Simulation summary

Hf2S3Te (C2/m, No. 12) by r2SCAN+D3(BJ) → ΔHf -1.7 eV atom⁻¹
Ti2NbCN2 (I4/mmm, No. 139), neutral vacant carbon site (Va(C)), supercell size: 30 atoms, reference: pure elements by PBEsol → formation enthalpy 0.4 eV
Co5Ga6 (C2/m, No. 12), neutral vacant gallium site (Va(Ga)) (12-fold site), 33 atoms/cell by HSE12s → density of states N(E) averaged over approximately EF ± 0.4 eV 0.280 states/eV per atom
Co3Ni8 (C2/m, No. 12) by PBEsol → net magnetic moment μ 0.9 Bohr magnetons per atom
Cs2TeI4 (I4/mmm), (101) surface, 19.3 Å film by HSE06 → calculated Eg^dir 2.553 eV
Sc4BiTe3 (I4/mmm, No. 139), bismuth-site manganese (Mn(Bi)), 1 of 4 replaced by HSE06 → ΔE_sub 2.9 eV
AgInSn (F-43m, No. 216) by r²SCAN → lattice parameter a 6.668 Å
1T-tantalum carbosulfide, sheet, 2-layer by HSE06+D3(BJ) → density of states N(E) averaged over approximately EF ± 0.2 eV 0.210 states/eV per atom
Y6BiSe5 (C2/m, No. 12) by PBEsol → bulk modulus K 80 GPa
CeMo2CSi2 (P4/mmm, No. 123), neutral vacant cerium site (Va(Ce)), supercell size: 24 atoms, reference: pure elements by revTPSS (remark: doubtful: it includes the strain energy of another functional's geometry) → formation enthalpy 5.5 eV
ZrBr2I2 (P-1, No. 2), neutral vacant bromine site (Va(Br)), 30 atoms/cell by HSE06+D3(BJ) → calculated largest energy gap near the Fermi level 1.386 eV, calculated energy gap between occupied and unoccupied states 1.362 eV, total magnetization of the cell 1 μ_B, largest local magnetic moment (spin contribution) 0.346 μ_B
MgZn2S3 (Cm, No. 8), zinc-site indium (In(Zn)), 1 of 10 replaced by BEEF-vdW → calculated largest energy gap near the Fermi level 1.830 eV, calculated energy gap between occupied and unoccupied states 0.000 eV
In2Sb2Se3Te3 (P1, No. 1) by LDA → density of states N(E) averaged over approximately EF ± 0.2 eV 0.280 states/eV per atom
MoSi2-type Au2Al, aluminum-site magnesium (Mg(Al)), 1 of 9 replaced by LDA → density of states N(E) averaged over approximately EF ± 0.4 eV 0.239 states/eV per atom
Sc2InAlN4 (P4mm, No. 99), (110) surface plane, film thickness 8.9 Å by HSE06 → ionisation energy 4.4 eV
TiNb3Ga2 (Cmmm, No. 65), (010) surface plane, film thickness 13.0 Å by HSE06 → calculated band-gap energy 0.0 eV